DFT results

With DD-PBE0 on HSE06 geometries, we obtain for the boron–vacancy pair in diamond cubic Si in Fd-3m (charge 0, spin 1/2, about Cs symmetry, nucleus: Si with 4 Si at 2.36 Å, 5.9 Å from the atom with the most spin, mean of 2 alike) a ∫(ρ↑ − ρ↓) dV over the atom's Voronoi cell of 0.017 electrons.